Simulation summary

crystal	case	method	lattice constant a [Å]	unit-cell edge length c [Å]	density [g/cm3]	average nearest-neighbor distance [Å]	min. Ag–1NN distance [Å]	largest Ag–ligand distance in the first coordination shell [Å]	experiment
chalcopyrite silver thioaluminate	+1.2% biaxial strain parallel to (110)	r2SCAN	5.725	10.46	3.854	2.338	2.569	2.581	unstrained AgAlS2 (chalcopyrite, I-42d): a = 5.707, c = 10.28 Å (298 K), density = 3.94 g/cm³